First-principles data

EtCpH adsorbed on Ni/Si-terminated NiSi(111) (EtCpH: 1-ethylcyclopentadiene) was studied in rev-vdW-DF2, where its zero-point energy change on adsorption (ΔZPE) equals 0.05 eV, its Bader charge on the adsorbate (net) equals -1.20 e, its Δφ on adsorption at 1.16 nm² per adsorbate equals -0.74 eV and its highest harmonic wavenumber of the adsorbate equals 3108 1/cm.
GaN (wurtzite), In content 8.33% of cation sites ((0001) film, +3% epitaxial strain, one Ga44In4N48 SQS supercell) was studied in r2SCAN+rVV10, where its mass density ρ equals 5.987 g/cm3, its effective polar phonon frequency normal to the c axis equals 501 1/cm and its effective frequency of polar phonons polarized along c equals 498 1/cm.
the surface reaction MoOCl4* + Zn* ⟶ MoOCl3* + ZnCl* on the Mo(110) slab was studied in optB88-vdW//rev-vdW-DF2 (remark: this method puts whole depositions too far uphill), where its reaction energy relative to isolated adsorbed species, without coadsorbate interactions equals -0.47 eV.
Within a collision-limit estimate on ωB97M(2)//PBE0-D3(BJ), the gas-phase reaction SiF3Cl → SiF2Cl + F (remark: not checked against measurements) is found to have a log10(k∞,max/s⁻¹) at 200 °C of -55.4, a log10(k∞,max/s⁻¹) at 300 °C of -42.6 and a log10(k∞,max/s⁻¹) at 400 °C of -33.6.
Within rev-vdW-DF2, Cl transfer to the surface (SiH3Cl* → SiH3* + Cl*) on the Si-terminated (112) slab of tetragonal MoSi2 with a preadsorbed O layer of 12.1 atoms nm⁻² (supercell area of 1.24 nm²) (remark: this method missed its lab check on clean surfaces' barriers; the layer has a lower arrangement that the search missed; the surface itself rearranges; may include a further rebuilding of the surface; it binds differently on the clean surface) is found to have a ΔE_TS relative to the clean surface (gas-phase reference for both) of 0.69 eV.
Within PBEsol + harmonic transition-state theory on rescaled r2SCAN geometries and vibrations, phosphorus hopping between interstitial positions in rhodium (Fm-3m) (in 1 bar PH3 + 1 bar H2, dilute limit assumed, compound phases excluded) (remark: not checked against measurements; the small cell strains the saddle, raising its energy) is found to have a log₁₀ of the permeability Φ (atoms m⁻¹ s⁻¹) at 100 °C of -18.6, a log₁₀ of the permeability Φ (atoms m⁻¹ s⁻¹) at 400 °C of -0.1 and a log₁₀ of the permeability Φ (atoms m⁻¹ s⁻¹) at 800 °C of 8.7.
A surface Al atom (bonded to 3 N and F; 1.8 Å below the adsorbate-free surface's top heavy atom) beside reacted AlCl3 (split into AlCl2 (on Al and F) and Cl (on Al)) on AlN(0001) with 0.75 F per top-layer Al atom (adsorption density 1.00 nm⁻²) was studied in r2SCAN ΔSCF on r2SCAN+rVV10 geometries (remark: its lab check passed, but had no case like this; the slab has an unscreened polarization field; other products may be lower), where its core-hole screening contribution to the Al 2p3/2 BE shift relative to the substrate signal equals 0.27 eV.
Within RPBE on rescaled r2SCAN geometries, a free-standing (100) nanofilm (thickness 0.54 nm) of copper (Fm-3m) (3-atomic-layer film with current flowing along [011] at 300 K) (remark: not checked against measurements) is found to have a ballistic conductance per unit width G/W of 8.84 G₀/nm, an area-normalized ballistic conductance of 1.24 ×10¹⁵ S/m², a ballistic conductance per unit area relative to bulk of 1.11 and an electrical conductivity normalized to the bulk value for the same constant relaxation time of 1.06.